We ran harmonic transition-state theory on rev-vdW-DF2 on the surface reaction CHC(O)CHC_ads → CCHCO_ads + CH_ads over Mo(110) (remark: this method missed its lab check on barriers) and found that its 200 °C forward rate constant, log10(k/s⁻¹) is 7.0, its 300 °C forward rate constant, log10(k/s⁻¹) is 8.1, its 400 °C forward rate constant, log10(k/s⁻¹) is 9.0 and its lg(k_rev/s⁻¹) at 300 °C, site-normalised, unit coverages is 2.2.

We ran harmonic transition-state theory on RPBE//rev-vdW-DF2 on the reaction COH* → CO* + H* on Al-terminated RuAl(100) and found that its 200 °C forward rate constant, log10(k/s⁻¹) is 5.0, its 300 °C forward rate constant, log10(k/s⁻¹) is 6.4, its 400 °C forward rate constant, log10(k/s⁻¹) is 7.4 and its lg(k_rev/s⁻¹) at 300 °C, site-normalised, unit coverages is -6.9.

We ran harmonic transition-state theory on optB88-vdW//rev-vdW-DF2 on the reaction Ti(N(CH3)2)Cl2* → Ti(N(CH3)2)Cl* + Cl* on Al-terminated γ-TiAl(110) (remark: the same calculation in rev-vdW-DF2 missed its lab check on barriers) and found that its 200 °C forward rate constant, log10(k/s⁻¹) is 8.1, its 300 °C forward rate constant, log10(k/s⁻¹) is 9.0, its 400 °C forward rate constant, log10(k/s⁻¹) is 9.6 and its lg(k_rev/s⁻¹) at 300 °C, site-normalised, unit coverages is 12.0.

We ran harmonic transition-state theory on RPBE//rev-vdW-DF2 on the bond scission of adsorbed PF₂ that gives PF* and F* on rhodium (211) and found that its 200 °C forward rate constant, log10(k/s⁻¹) is 5.9, its 300 °C forward rate constant, log10(k/s⁻¹) is 7.1, its 400 °C forward rate constant, log10(k/s⁻¹) is 8.0 and its lg(k_rev/s⁻¹) at 300 °C, site-normalised, unit coverages is 2.3.

We ran harmonic transition-state theory on r²SCAN+rVV10//rev-vdW-DF2 on the reaction MoO2Cl2* + H* → MoO2Cl* + HCl* on Mo/Si-terminated tetragonal MoSi2(110) (remark: the same calculation in rev-vdW-DF2 missed its lab check on barriers; probably too high; only an estimate, as no saddle converged) and found that its log10 of the forward reaction rate per site in s⁻¹ at unit coverages and 200 °C is -3.3, its log10 of the forward reaction rate per site in s⁻¹ at unit coverages and 300 °C is -0.1, its log10 of the forward reaction rate per site in s⁻¹ at unit coverages and 400 °C is 2.2 and its lg(k_rev/s⁻¹) at 300 °C, site-normalised, unit coverages is 10.3.

When the reaction Hf(N(CH3)2)2N* → Hf(N(CH3)2)2* + N* on Hf/N-terminated HfN(100) is calculated with harmonic transition-state theory on RPBE//rev-vdW-DF2 (remark: the program warned about an electronic state), the 200 °C forward rate constant, log10(k/s⁻¹) is -19.7, the 300 °C forward rate constant, log10(k/s⁻¹) is -13.9, the 400 °C forward rate constant, log10(k/s⁻¹) is -9.8 and the lg(k_rev/s⁻¹) at 300 °C, site-normalised, unit coverages is 7.2.

We ran harmonic transition-state theory on optB88-vdW//rev-vdW-DF2 on the reaction Ni(CH3CH(CH3)NCHCNCH(CH3)CH3)(iPr-dad)* → Ni(iPr-dad)* + CH3CH(CH3)NCHCNCH(CH3)CH3* on Si-terminated NiSi2(111) (iPr-dad: 1,4-diisopropyl-1,4-diazabutadiene) (remark: the same calculation in rev-vdW-DF2 missed its lab check on barriers) and found that its 200 °C forward rate constant, log10(k/s⁻¹) is 2.5, its 300 °C forward rate constant, log10(k/s⁻¹) is 4.3, its 400 °C forward rate constant, log10(k/s⁻¹) is 5.5 and its lg(k_rev/s⁻¹) at 300 °C, site-normalised, unit coverages is 0.7.

We ran harmonic transition-state theory on r²SCAN+rVV10//rev-vdW-DF2 on scission of surface-bound CCO into surface-bound CO and a carbon adatom on Co(0001) (remark: the same calculation in rev-vdW-DF2 missed its lab check on barriers) and found that its 200 °C forward rate constant, log10(k/s⁻¹) is 1.9, its 300 °C forward rate constant, log10(k/s⁻¹) is 3.8, its 400 °C forward rate constant, log10(k/s⁻¹) is 5.1 and its lg(k_rev/s⁻¹) at 300 °C, site-normalised, unit coverages is 7.0.

We ran harmonic transition-state theory on RPBE//rev-vdW-DF2 on cyclo[CH(O)CH₂CHCHCHCHCH₂CH]* → cyclo[C(O)CH₂CHCHCHCHCH₂CH]* + H* on Cu(111) and found that its 200 °C forward rate constant, log10(k/s⁻¹) is 7.8, its 300 °C forward rate constant, log10(k/s⁻¹) is 8.9, its 400 °C forward rate constant, log10(k/s⁻¹) is 9.7 and its lg(k_rev/s⁻¹) at 300 °C, site-normalised, unit coverages is 4.5.

When splitting of chemisorbed SiHF into adsorbed SiF and a hydrogen adatom on Si-terminated Mo₃Si(110) is calculated with harmonic transition-state theory on r²SCAN+rVV10//rev-vdW-DF2 (remark: the same calculation in rev-vdW-DF2 missed its lab check on barriers), the 200 °C forward rate constant, log10(k/s⁻¹) is 10.3, the 300 °C forward rate constant, log10(k/s⁻¹) is 10.8 and the 400 °C forward rate constant, log10(k/s⁻¹) is 11.2.

We ran harmonic transition-state theory on rev-vdW-DF2 on Ru(C₆H₆)(chd)* dissociation to Ru(C₆H₆)* + chd* on the (0001) surface of ruthenium (chd: 1,3-cyclohexadiene) (remark: this method missed its lab check on barriers; the path may rise further; only an estimate, as no saddle converged) and found that its 200 °C forward rate constant, log10(k/s⁻¹) is -1.3, its 300 °C forward rate constant, log10(k/s⁻¹) is 1.2, its 400 °C forward rate constant, log10(k/s⁻¹) is 2.9, its lg(k_rev/s⁻¹) at 300 °C, site-normalised, unit coverages is -18.9 and its reactive sticking coefficient at 300 °C (log10) is -1.0.

We ran harmonic transition-state theory on optB88-vdW//rev-vdW-DF2 on the reaction CCHCH2CCCHCHC* → CCHCHCCCH2CC* + H* on Ir(211) (remark: the same calculation in rev-vdW-DF2 missed its lab check on barriers) and found that its 200 °C forward rate constant, log10(k/s⁻¹) is 6.5, its 300 °C forward rate constant, log10(k/s⁻¹) is 7.9, its 400 °C forward rate constant, log10(k/s⁻¹) is 8.9 and its lg(k_rev/s⁻¹) at 300 °C, site-normalised, unit coverages is 5.2.